Calculated properties

crystal; case; method; remark; result
(101) surface of α-cristobalite SiO2 with a single-silanol density of 4.9 nm⁻²; "etch step (*CH2)2(*O)SiF + HF(g) + NH3(g) → (*CH2)2SiF2 + *OH + NH3(g) (HF breaking the Si-O back bond, with NH3 as the proton's relay; CH2 in place of two of the site's O neighbours), simulation box with 1.63 nm² in-plane area"; transition-state theory on HSE06-D3(BJ)//r²SCAN+rVV10 with a ωB97M-V cluster correction; r2SCAN+rVV10 missed its lab check on barriers; "log10 of the rate constant of crossing the barrier in s⁻¹ (from the adsorbed state, 25 °C) -17.6; log10 of the rate constant of crossing the barrier in s⁻¹ (from the adsorbed state, 250 °C) -5.5; log10 of the rate constant of crossing the barrier in s⁻¹ (from the adsorbed state, 600 °C) 0.8"
germanium vacancy (V_Ge) in the vicinity of the Ge(001)-GeO2 interface; at a depth of 7.9 Å in the Ge from interface 1, site bound to 4 Ge, Fermi energy at the Ge valence band edge, Ge as reference state; HISS; "one site in one model; not converged with the cell's size; not checked against measurements"; "formation energy (charge +1) 3.89 eV; formation energy (charge -1) 3.99 eV; formation energy (charge -2) 4.46 eV; formation energy (charge -3) 5.32 eV"
the gas-phase abstraction RuCl4 + CH3 → RuCl3 + CH3Cl; -; PW6B95-D3(BJ)//ωB97X-D3(BJ); "the same calculation in ωB97M-V missed its lab check on activation energies; a ground state's spin is unsure"; activation enthalpy at 298 K (from separated reactants, quartet path) -43.3 kJ/mol
amine-functionalized monoclinic HfO2(001) bearing 3.8 bridging NH2 and 3.8 bridging OH groups per square nanometer; "surface Hf atom (bonded to 5 O and N, and to F of the adsorbate; 1.1 Å below the adsorbate-free surface's top heavy atom) beside reacted XeF2 (split into Xe (with no bond to the surface) and 2 × F (on Hf)), surface concentration Γ = 0.95 nm⁻²"; r²SCAN on r²SCAN+rVV10 geometries; "the surface is metastable, as it has a lower form; other products may be lower"; "Bader charge of Hf (ground state) 2.65 e; Bader charge of Hf (with the core hole, counting its charge) 2.80 e"
amorphous In-Ga oxide (In:Ga = 3:1); "In atom (bonded to 6 O; 3.30 Å from the defect) at an O vacancy (charge +2; the missing O was bonded to 3 In and 1 Ga; nearest metals In at 1.9 Å, In at 2.2 Å, Ga at 2.4 Å, In at 2.6 Å and In at 3.3 Å)"; DFT-r2SCAN; "such values missed their lab check, which had only other elements; a learned potential made the glass"; "quadrupole coupling C_Q of ¹¹⁵In 298 MHz; field-gradient asymmetry η 0.87"
regular Al-O bond near the interface of Al2O3 on Si(001); 1.8 Å into the amorphous Al2O3 from interface 1, the upper (001) face of Si against Al2O3, total charge 0, reaction: Al-O + H2 → Al-H + H-O; DFT-r2SCAN; "one path at one site in one model; not checked against measurements"; "energy of the initial state relative to the neutral site alone and H2 in the gas 0.13 eV; energy of the transition state relative to the neutral site alone and H2 in the gas 1.54 eV; energy of the final state relative to the neutral site alone and H2 in the gas 1.08 eV"
indium zinc oxide (amorphous, 1 In per 1 Zn); "O atom (bonded to 3 In; 3.55 Å from the defect) at an O vacancy (charge +2; the missing O was bonded to 4 In; nearest metals In at 2.2 Å, In at 2.3 Å, In at 2.4 Å, In at 2.8 Å and Zn at 3.2 Å)"; DFT-r2SCAN; "such values missed their lab check; a learned potential made the glass"; "quadrupole coupling C_Q of ¹⁷O 4.66 MHz; field-gradient asymmetry η 0.33"
a-Ta2O5; reaction Ta-O + HBr → Ta-Br + H-O of one molecule with one Ta-O bond, product, from one representative scissile bond (1.9 Å) with the attacked Ta centre bound to 6 O and the leaving-group O bound to 3 Ta at 125° and 140° to the scissile bond; r²SCAN+rVV10; "a learned potential made the glass; other bonds change too; the molecule splits at another bond first; the attacked bond doesn't fully break"; "Bader charge of the attacked Ta 2.90 e; Bader charge of the leaving O -1.29 e; Bader charge of the molecule's Br -0.49 e; Bader charge of the transferred H 0.67 e"
NiCl2* dissociation to NiCl* and Cl* on the Ni/Si-terminated NiSi(111) surface at a preadsorbed N(CH3)2 coverage of 3.5 nm⁻²; slab area 1.16 × 10⁻¹⁴ cm² per cell; harmonic transition-state theory on rev-vdW-DF2; "this method missed its lab check on clean surfaces' barriers; the layer rearranges into a higher form than its reference, and a lower one may exist"; "log10 of the backward rate constant in s⁻¹ (300 °C, per site at unit coverages) 0.9; log10 of the reaction probability per collision from the gas (300 °C, if the layer doesn't block it) 0.0"
indium gallium oxide (amorphous, 1 In per 5 Ga); "Ga atom (bonded to 4 O; 3.42 Å from the defect) at an O vacancy holding one H (charge +1; as H on metal; the missing O was bonded to 3 Ga; nearest metals Ga at 1.9 Å, Ga at 2.2 Å, Ga at 2.5 Å, Ga at 3.4 Å and Ga at 3.4 Å)"; LAK on r²SCAN geometries; "such values missed their lab check; a learned potential made the glass; includes a lasting rearrangement of the glass"; quadrupole coupling C_Q of ⁷¹Ga 22.5 MHz
bare β-Ga2O3(010); "surface Ga atom (bonded to 4 O; 0.1 Å below the adsorbate-free surface's top heavy atom; one of 2 alike) beside reacted B2H6 (split into B2H5 (on O) and H (on Ga)), coverage 0.73 per nm²"; PBEsol ΔSCF on r²SCAN+rVV10 geometries; "its lab check passed, but had no case like this; the surface is metastable, as it has a lower form; other products may be lower"; core-level Ga 2p3/2 binding-energy shift (relative to the substrate's own line) 0.15 eV
wurtzite GaN with Ca on 12.5% of the cation sites and Ge on 12.5% of the cation sites; stress-free, one quasi-random Ga36Ca6Ge6N48 cell; DFT-r2SCAN; not checked against measurements; longitudinal sound speed along c at open circuit 7.50 km/s
etch reaction in which H3PO4 in water breaks the Zn-O bond of Zn(OH)(H2O)2-OZn(OH)(H2O)2 (a cluster mimicking IGZO, ITO or another oxide of In, Ga, Zn or Sn); 3 additional explicit H₂O, etchant at 1 mol L⁻¹, path starting with binding of the new group at the metal center; PBE0-D3(BJ)/SMD//B3LYP-D4; "this method missed its lab check; the change with temperature is unreliable; the metal has fewer neighbors than in many solids, so may react far more easily than its film; the metal may hold too few waters; ωB97M-V's barriers on metals are below measured ones; forms with a further bridge, which can be much lower, were left out"; "log10 of the Eyring rate per bond in s⁻¹ (80 °C, 1 mol/L of etchant) 8.5; log10 of the Eyring rate per bond in s⁻¹ (160 °C, 1 mol/L of etchant) 9.4"
amorphous 1:1:2 indium-gallium-zinc oxide; "nearest metal to an H on metal at an O vacancy holding one H (charge -1; with two electrons trapped on metals)"; r²SCAN ΔSCF; "not checked against measurements; a learned potential made the glass; without the cell's charged background, about 0.2 eV higher per unit of positive charge; most sites may ionize in a larger cell; some sites include a lasting rearrangement of the glass; most sites are probably less stable than at charge +1"; "core-level Ga 2p binding-energy shift (relative to its element's mean in the defect-free film, mean over 10 sites where that is Ga) -0.06 eV; core-level Ga 2p binding-energy shift (relative to its element's mean in the defect-free film, lowest of 10 sites where that is Ga) -0.27 eV; core-level Ga 2p binding-energy shift (relative to its element's mean in the defect-free film, highest of 10 sites where that is Ga) 0.37 eV"
gaseous ZrHF2; name: difluorohydridozirconium; G0W0@ωB97X-D3(BJ)//ωB97X-D3(BJ); not checked against measurements; "binding energy of occupied level 7 (counted from the highest, with levels of like energy grouped) 34.4 eV; binding energy of occupied level 8 (counted from the highest, with levels of like energy grouped) 35.5 eV; binding energy of occupied level 9 (counted from the highest, with levels of like energy grouped) 37.8 eV; binding energy of occupied level 10 (counted from the highest, with levels of like energy grouped) 38.8 eV; binding energy of occupied level 11 (counted from the highest, with levels of like energy grouped) 38.9 eV; binding energy of occupied level 12 (counted from the highest, with levels of like energy grouped) 39.9 eV"
Si0.5Ge0.5(100) in which the dimer Si carries OH and the dimer Ge carries H, alternating sides along the row; band of the Ge-H stretch of GeH bonded to Ge and two Si (one mode per cell) at the reacting site before the step O-H* + MoO2Cl2 → O-MoO2Cl* + HCl, computational cell 1.2 nm² in area; DFT-PBEsol; one random arrangement of the alloy; harmonic wavenumber 1978 cm-1